Computed values

(0001)-oriented β-Si3N4 with 6.0 NH2 and 6.0 NH surface species per nm², band of the N-H stretch of weakly hydrogen-bonded NH bonded to two Si (2 modes per cell) at the reacting site after the step N-H* + N-Hf(NH2)3* → (N)2Hf(NH2)2* + NH3 (earlier: HfCl4 binds at N-H and loses Cl as HCl, then NH3 replaces the grafted group's Cl with NH2, releasing HCl (three times)), 1.5 nm² supercell / DFT-PBEsol (remark: such values missed their lab check in r2SCAN+rVV10; the product may have lower forms) / mean harmonic wavenumber weighted by IR intensity 3280 1/cm
germanium (100)-(2×1) surface with one SH group and one hydrogen atom per dimer and the groups lined up on one side of the row, band of the Ge-S stretch of SH bonded to Ge (one mode per cell) at the reacting site after the step S-H* + MoO2Cl2 → S-MoO2Cl* + HCl, 1.3 nm² supercell / rev-vdW-DF2 (remark: the product may have lower forms) / harmonic normal-mode frequency 361 1/cm
(101)-oriented alpha-cristobalite SiO2 with 4.9 Q3 Si-OH surface sites per nm², band of the O-H stretch of weakly hydrogen-bonded OH bonded to Si (one mode per cell) at the reacting site after the step O-HfI3* + H → O-HfI2* + HI (earlier: HfI4 binds at O-H and loses I as HI), 1.6 nm² supercell / rev-vdW-DF2 (remark: such values missed their lab check in r2SCAN+rVV10; the product may have lower forms) / harmonic normal-mode frequency 3405 1/cm
clean, 2×1-reconstructed (001) face of silicon, band of the scissor of GeH2 bonded to two Ge (mixed with the scissor of GeH2 bonded to Ge; one mode per cell) at the reacting site after the step Ge2H6(g) → Ge2H5* + H* (at neighbouring atoms of two dimers in one row (bare Si and bare Ge)), 2.4 nm² supercell / rev-vdW-DF2 (remark: the product may have lower forms) / harmonic normal-mode frequency 811 1/cm
bare (0001)-oriented Ru, band of the bend of CH bonded to two C and two Ru (mixed with the bend of CH bonded to two C and Ru; the higher in wavenumber of 2 such; one mode per cell) at the reacting site before the step C5H5* → C5H4* + H* (earlier: Cp is adsorbed alone), 1.0 nm² supercell / r²SCAN+rVV10 (remark: such values missed their lab check in r2SCAN+rVV10) / harmonic normal-mode frequency 902 1/cm
rock salt magnesium oxide, Ti_{Mg}–H_{i} pair, charge -1, C3v symmetry, local vibrational mode: the 2nd highest of 2, 2-fold degenerate / HSE06 at r²SCAN's lattice / mode frequency (harmonic) 1622 1/cm
bare Mo(110), band of the bend of CH bonded to two C and O (the higher in wavenumber of 2 such; one mode per cell) at the reacting site after the step AlMe2(OiPr) → AlMe(OiPr)* + Me*, 1.1 nm² cell / rev-vdW-DF2 (remark: such values missed their lab check in r2SCAN+rVV10; the product may have lower forms) / harmonic normal-mode frequency 1301 1/cm
4H-silicon carbide, Mg_{Si}–P_{C} pair, 4H polytype, charge -1, C3v symmetry, local vibrational mode: the highest of 5, mostly of atoms other than the defect's Mg, 2-fold degenerate / DFT-r2SCAN (remark: may lie within the host's longitudinal optical band) / mode frequency (harmonic) 975 1/cm
cubic yttrium oxide (Ia-3), Al_{Y}–N_{O} pair, charge +4, C1 symmetry, local vibrational mode: the highest of 6 / PBEsol at r²SCAN's lattice (remark: its lab check passed, but had no case like this) / mode frequency (harmonic) 1169 1/cm
alpha-tin monoxide (P4/nmm), In_{Sn}–N_{O} pair, charge 0, Cs symmetry, local vibrational mode: the highest of 2 / HSE06 at r²SCAN's lattice (remark: its lab check passed, but had no case like this) / mode frequency (harmonic) 577 1/cm
cubic cadmium telluride, Na_{Cd}–H_{i} pair, charge 0, C3v symmetry, local vibrational mode: the 2nd highest of 4, a bend or wag of H across its bond to Te, 2-fold degenerate / PBEsol at r²SCAN's lattice / harmonic vibrational frequency (64-site supercell, single k-point) 371 1/cm
amorphous InGaZnO4 with 6.9 OH/nm², loss peak (mostly the O-H stretch of hydrogen-bonded OH bonded to two Zn) in the infrared difference spectrum (after less before, reacting groups only, field normal to the surface, 20 cm-1 line width) of the step O-H* + O-SiH2(NEt2)* → (O)2SiH2* + HNEt2 (earlier: SiH2(NEt2)2 binds at O-H and loses NEt2 as HNEt2), 1.2 nm² supercell / r²SCAN+rVV10 (remark: such values missed their lab check in r2SCAN+rVV10; one small patch, and a learned potential made the glass; the product may have lower forms) / harmonic normal-mode frequency 3651 1/cm
Si0.5Ge0.5(100), dimers OH-terminated on Si and H-terminated on Ge, alternating sides along the row, band of the umbrella of CH3 bonded to Si (3 modes per cell) at the reacting site after the step O-H* + SiMe3(NMe2) → O-SiMe3* + HNMe2, 1.2 nm² supercell / r²SCAN+rVV10 (remark: one random arrangement of the alloy; the product may have lower forms) / mean harmonic wavenumber weighted by IR intensity 1260 1/cm / harmonic frequency with H replaced by D 1002 1/cm
bare (111)-oriented Al, band of the antisymmetric C-H stretch of CH3 bonded to Si (4 modes per cell) at the reacting site after the step SiMe3* → SiMe2* + Me* (earlier: SiMe3(NMe2) dissociates at its bond to NMe2), 1.1 nm² supercell / rev-vdW-DF2 (remark: such values missed their lab check in r2SCAN+rVV10; the product may have lower forms) / mean harmonic wavenumber weighted by IR intensity 2992 1/cm
o-hafnium oxide (Pca21), N_{O} center, charge +2, at a 3-fold site of O, C1 symmetry, local vibrational mode: the only one, mainly a stretch of O-N / RPBE at r²SCAN's lattice (remark: its lab check passed, but had no case like this) / mode frequency (harmonic) 928 1/cm
cubic indium phosphide (F-43m), Be_{In}–O_{P} pair, charge 0, C3v symmetry, local vibrational mode: the 2nd highest of 8, 2-fold degenerate / DFT-r2SCAN / mode frequency (harmonic) 411 1/cm / harmonic vibrational frequency (64-site supercell, single k-point) 416 1/cm / harmonic frequency ω with the defect oxygen atom labeled as ¹⁸O instead of ¹⁶O 390 1/cm
zinc blende gallium arsenide (F-43m), N_{As}–Se_{As} pair, charge +1, Cs symmetry, local vibrational mode: the highest of 3 / HSE06 at r²SCAN's lattice / harmonic vibrational frequency (64-site supercell, single k-point) 479 1/cm
hydroxylated α-Al2O3(0001), with 15.3 bridging OH per nm², band of the symmetric Si-C stretch of CH3 bonded to Si (one mode per cell) at the reacting site before the step O-SiMe3* + AlMe3 → O-AlMe2* + SiMe4 (earlier: SiMe3(NMe2) binds at O-H and loses NMe2 as HNMe2), 1.4 nm² cell / DFT-PBEsol (remark: such values missed their lab check in r2SCAN+rVV10) / harmonic normal-mode frequency 622 1/cm
bare Ir(111), band of the bend of CH bonded to two C, Ir and Pt (mixed with the bend of CH bonded to two C and Pt; twist of CH2 bonded to C and Ir; the 2nd highest in wavenumber of 5 such; one mode per cell) at the reacting site after the step Pt(MeCp)Me3 → C9H15Pt* + H* (Pt(MeCp)Me3 dissociates at a C-H bond of the ring's methyl), 1.0 nm² cell / r²SCAN+rVV10 (remark: such values missed their lab check in r2SCAN+rVV10; the product may have lower forms) / harmonic normal-mode frequency 1230 1/cm / harmonic frequency with H replaced by D 981 1/cm
clean (10-10) facet of wurtzite ZnO, band of the Mo-O stretch of O bonded to Mo and Zn (one mode per cell) at the reacting site after the step MoO2Cl2 → MoO2Cl* + Cl*, 1.3 nm² supercell / DFT-PBEsol (remark: such values missed their lab check in r2SCAN+rVV10; the product may have lower forms) / harmonic normal-mode frequency 851 1/cm
2H-tungsten disulfide (P63/mmc), C_{S}–N_{S} pair, 2H polytype, at the measured lattice, charge -1, C3v symmetry, local vibrational mode: the highest of 4, 2-fold degenerate / RPBE / mode frequency (harmonic) 738 1/cm
bare (111)-oriented Rh, band of the in-plane vibration of H bonded to three Rh (the higher in wavenumber of 2 such; one mode per cell) at the reacting site after the step H2O → OH* + H* (H2O dissociates at a bond to H), 1.0 nm² supercell / DFT-PBEsol (remark: such values missed their lab check in r2SCAN+rVV10; the product may have lower forms) / harmonic normal-mode frequency 818 1/cm
bare TiO2(101) (anatase), band of the Ti-O stretch of O bonded to Hf and two Ti (mixed with the symmetric Hf-O stretch of O bonded to Hf and two Ti; one mode per cell) at the reacting site after the step HfCl4 → HfCl3* + Cl*, 1.2 nm² supercell / r²SCAN+rVV10 (remark: such values missed their lab check in r2SCAN+rVV10; the product may have lower forms) / harmonic normal-mode frequency 684 1/cm